First-principles data

Formula	Symmetry	System	Method	Result
Fe₂CoNiPd₄P₄	I4̄2m, No. 121	+4.5% shear deformation between [100] and [001]	DFT (r2SCAN)	mean NN distance 2.222 Å; shortest bond length from Co to its first coordination sphere 2.161 Å; longest Co–neighbour distance in the first coordination sphere 2.171 Å
Ag2CdSiO4	I-42m	on the lattice of Ag2ZnSiO4	DFT (r2SCAN)	mean NN distance 1.849 Å; mean Cd-site bond distance (CN = 4) 2.088 Å
BaHgAsH	P4/nmm	-1.5% biaxial strain in the (001) plane, other dimensions held	DFT-PBEsol	mean NN distance 2.693 Å; shortest bond length from H to its first coordination sphere 2.585 Å; longest H–neighbour distance in the first coordination sphere 2.585 Å
Rh₃Sn	Pm3̄m, No. 221	in the unit cell of Ni₃Sn	DFT (r2SCAN)	mean NN distance 2.608 Å; mean Rh-site bond distance (CN = 12) 2.608 Å
K2Li2SeTe	P4mm	+2.4% uniaxial strain along [110], other dimensions held	DFT (r2SCAN)	mean NN distance 2.967 Å; shortest bond length from Te to its first coordination sphere 2.834 Å; longest Te–neighbour distance in the first coordination sphere 2.834 Å
Rb₂TaNbO₆	Cm, No. 8	in the unit cell of K₂TaNbO₆	DFT-PBEsol	mean NN distance 2.115 Å; mean Rb-site bond distance (CN = 12) 2.825 Å
PtPdIn	C2/m	+5.4% shear strain between [010] and [001]	DFT (r2SCAN)	mean NN distance 2.732 Å; shortest bond length from Pd to its first coordination sphere 2.712 Å; longest Pd–neighbour distance in the first coordination sphere 3.116 Å
Pd3Sn	I4/mmm	on the lattice of Ni3Sn	DFT (r2SCAN)	mean NN distance 2.583 Å; mean Pd-site bond distance (CN = 12) 2.612 Å
Hf₃TaN₄	P4/mmm, No. 123	in the unit cell of Hf₃ZrN₄	DFT (r2SCAN)	mean NN distance 2.244 Å; mean Ta-site bond distance (CN = 6) 2.272 Å
Zn₂ScPd₃	P4/mmm, No. 123	in the unit cell of Mg₂ScPd₃	DFT (r2SCAN)	mean NN distance 2.757 Å; mean Zn-site bond distance (CN = 14) 2.933 Å
Al3PAsSb	Cm	+4.5% shear strain between [010] and [001]	hybrid DFT (HSE06)	mean NN distance 2.440 Å; shortest bond length from Al to its first coordination sphere 2.364 Å; longest Al–neighbour distance in the first coordination sphere 2.638 Å
AgYO2	P63/mmc	on the lattice of KYO2	DFT (r2SCAN)	mean NN distance 2.425 Å; mean Ag-site bond distance (CN = 6) 2.787 Å
Ba₄SnP	P4/mmm, No. 123	in the unit cell of Sr₄SnP	DFT (r2SCAN)	mean NN distance 3.248 Å; mean Ba-site bond distance (CN = 10) 3.613 Å
c-boron nitride	-	+1.5% shear deformation between [110] and [001]	hybrid DFT (HSE06)	mean NN distance 1.547 Å; shortest bond length from N to its first coordination sphere 1.547 Å; longest N–neighbour distance in the first coordination sphere 1.567 Å
ZnPbP₂	I4̄2d, No. 122	in the unit cell of ZnSnP₂	DFT (r2SCAN)	mean NN distance 2.393 Å; mean Pb-site bond distance (CN = 4) 2.575 Å
strontium orthostannate	Pbam, No. 55	in the unit cell of Ca₂SnO₄	DFT (r2SCAN)	mean NN distance 2.127 Å; mean Sr-site bond distance (CN = 7) 2.457 Å